DFT results

## HfGeF8 (Pmma)
r²SCAN+rVV10 results
crystal density: 5.74 g/cc
formation energy with respect to competing phases: 39 meV/atom
cohesive energy E_c: 5.09 eV per atom

## ScWB4 (No. 65)
r2SCAN results
crystal density: 7.60 g/cc
formation energy with respect to competing phases: 127 meV/atom
cohesive energy E_c: 6.73 eV per atom
density of states at the Fermi level: 0.07 per eV per atom